Task: estimate the BEEF-vdW on rescaled rev-vdW-DF2 geometries result for Mo(100) with one top-layer Mo atom replaced by As (remark: the same calculation in rev-vdW-DF2 missed its lab check on pure metals; run without spin, though it may be magnetic; metastable, as the impurity lies lower away from the site).
Answer: substitution energy of As for Mo (As referenced to gas-phase AsH3 minus 3/2 H2, Mo to solid Mo) -2.68 eV and energy of segregation from the corresponding site 4.6 Å deep to this site (negative if favorable) -2.76 eV

Task: estimate the PBEsol on rescaled r2SCAN geometries result for interstitial Cl in W in Im-3m (most stable site, Cl next to 4 W, Cl taken from Cl2 gas) (remark: not checked against measurements).
Answer: solution energy without ZPE correction 7.78 eV and ZPE-corrected solution energy (ZPE from r2SCAN) 7.85 eV

Task: estimate the scalar-relativistic LDA result for the Na + As system (two neutral atoms in free space) (b = 0 trajectory on the lowest electronic state found, as a function of relative translational energy) (remark: not checked against measurements).
Answer: r_min at 1000 eV 0.4474 Å and r_min at 3000 eV 0.2953 Å

Task: estimate the HSE06-D3(BJ)//r2SCAN+rVV10 result for the etch step CF3I(g) → CF2 (on 1 N) + F (on 1 Si) + I (on 1 Si) (CF3I breaking its C-I bond) on unpassivated β-Si3N4 (0001) surface (1.50 nm² slab model) (remark: not checked against measurements; the surface is metastable, as it has a lower form).
Answer: reactant adsorption energy (negative if bound) -1.32 eV and ΔE_rxn from isolated reactants to product -5.16 eV

Task: estimate the PBEsol ΔSCF on r2SCAN+rVV10 geometries result for an F atom (bonded to Si of the surface; F-surface Si 1.58 Å) of reacted NF3 (split into FNO (with O from the slab, with no bond to the surface) and 2 × F (on Si)) on dehydrated amorphous SiO2 surface exposing strained silicon atoms and bearing 1.4 free OH groups per square nanometer (surface coverage 0.69 nm⁻²) (remark: its lab check passed, but had no case like this; one small patch, and a learned potential made the glass; the surface is metastable, as it has a lower form; other products may be lower).
Answer: F 1s XPS binding energy referred to the vacuum level of the surface before adsorption and calibrated to a single measured peak 692.47 eV

Task: estimate the DFT (LDA) result for Si-doped tetragonal Hf0.5Zr0.5O2 (P42/nmc) with 6.25% of the cation sites substituted (epitaxial constraint: polar phase (111), biaxial strain +2%, orientation of lowest energy for this phase, 1 SQS, Hf15Zr15Si2O64) (remark: the same calculation in r2SCAN+rVV10 missed its lab check; the tetragonal cell is distorted, and is tetragonal only on average).
Answer: relative energy ΔE (vs. monoclinic film) -33.1 meV per formula unit

Q: What does DFT (r2SCAN) give for an O atom (bonded to 1 In, 1 Ga and 1 Zn; to 1 In, 1 Ga and 2 Zn without the defect; 3.08 Å from the defect) at interstitial H (charge -1; as H on metal; nearest metals Ga at 1.6 Å, Ga at 2.4 Å, Zn at 2.5 Å, Zn at 3.0 Å and In at 3.5 Å) in amorphous In-Ga-Zn oxide (In:Ga:Zn = 2:2:1) (remark: not checked against measurements; a learned potential made the glass; usually not the lowest form at this charge; includes a lasting rearrangement of the glass; without the cell's charged background, about 0.2 eV higher per unit of positive charge; with the core hole its sign may differ)?
A: The initial-state ΔBE(O 1s) vs. the O mean in the defect-free film is -0.40 eV and the defect-induced initial-state shift in the O 1s binding energy of the same atom is -0.43 eV.

Task: estimate the ωB97M(2)//PBE0-D3(BJ) result for the gas-phase reaction Ca(OH)2 → Ca(OH) + OH (remark: not checked against measurements).
Answer: DH_298 (bond dissociation enthalpy) 446.7 kJ mol⁻¹

Task: estimate the scalar-relativistic LDA result for an isolated pair of neutral Be and As atoms (lowest electronic state found, relative to the separate atoms) (remark: not checked against measurements).
Answer: energy relative to the separated atoms at R = 1.4 Å 3.803 eV, energy relative to the separated atoms at R = 1.5 Å 1.383 eV, energy relative to the separated atoms at R = 1.6 Å -0.191 eV, energy relative to the separated atoms at R = 1.8 Å -1.698 eV and energy relative to the separated atoms at R = 2 Å -1.983 eV

Task: estimate the DFT (r2SCAN) result for Al-substituted 4H-SiC (P63mc, dopant concentration 7.6×10²⁰ cm⁻³, 1.56% of C positions) (periodic supercell, dopant charge state q = 0, h site next to 4 Si, undoped r2SCAN cell parameters, site point group 3m, SOC not included) (remark: not checked against measurements; another form is close in energy, and other methods may prefer it).
Answer: doping-induced shift of the lowest level of the split valence band edge (majority spin) -0.126 eV, spectral wt. (lowest VB-edge sublevel, maj. spin) 82 %, majority-spin VB edge shift (doped − undoped), second-lowest split level 1.074 eV and majority-spin spectral weight of the second-lowest level of the split valence band edge 14 %

Q: What does DFT (r2SCAN) give for an O atom (bonded to 1 In and 2 Ga; 3.68 Å from the defect) at interstitial H (charge -1; as a hydroxyl; nearest metals Ga at 2.4 Å, Ga at 2.5 Å, In at 2.6 Å, Ga at 2.7 Å and In at 2.9 Å) in amorphous oxide with a metal composition of In:Ga:Zn = 1:4:1 (remark: not checked against measurements; a learned potential made the glass; metals trap two of the electrons, and in HSE06 such forms are almost never as stable as charge +1; includes a lasting rearrangement of the glass; without the cell's charged background, about 0.2 eV higher per unit of positive charge; with the core hole its sign may differ)?
A: The initial-state ΔBE(O 1s) vs. the O mean in the defect-free film is 0.26 eV and the defect-induced initial-state shift in the O 1s binding energy of the same atom is 0.26 eV.

Q: What does r2SCAN+rVV10 give for wurtzite Al0.75Sc0.25N with substitutional Hf (8.33% of cations) and substitutional C (8.33% of anions) (zero pressure, one Al32Sc12Hf4C4N44 SQS, single-domain state) (remark: not checked against measurements)?
A: The piezoelectric tensor element e33 is 2.57 C m⁻², the piezoelectric tensor element e31 is -0.76 C m⁻², the piezoelectric tensor element e15 is -0.22 C m⁻² and the clamped-film piezoelectric coefficient e31,f is -2.23 C m⁻².